Ti₂RuZn [P4/mmm], ε_[001] = +2%, uniaxial; M06-SX; electronic DOS in a window of about ±0.2 eV centered on the Fermi energy: 0.147 states/eV per atom
ZrPtPd₂ [P4/mmm]; r2SCAN; volume per atom: 16.1 A^3/atom